DFT results

Q: What does r2SCAN+rVV10 give for the reaction Si-O + HBr → Si-Br + H-O of one molecule with one Si-O bond in SiO$_{2}$ (amorphous, Si:OH = 6:1, model formula Si$_{36}$O$_{75}$H$_{6}$) (attack on Si bonded to 4 O, cleaving one 1.61 Å bond to O that bridges 2 Si at 141°, site chosen for low product energy) (remark: barely checked against measurements; the glass is a bond-switching model; probably about 0.2 eV too low, to judge by coupled cluster on molecules)?
A: The transition-state energy (relative to the free gas and the empty glass) is 1.03 eV and the activation barrier (from the molecule's lowest state beside the bond) is 1.19 eV.

Q: What does r2SCAN+rVV10 give for MgO(111) (hydroxylated, initial bridging OH: 13.1 nm⁻², HCl adsorbed: 4.4 nm⁻²) (0.92 nm² surface cell) (remark: a rebuilt layer, which a real surface needn't reach)?
A: The mean Bader charge (added Cl bonded to 3 Mg) is -0.86 e and the mean Cl-Mg bond length (added Cl bonded to 3 Mg) is 2.527 Å.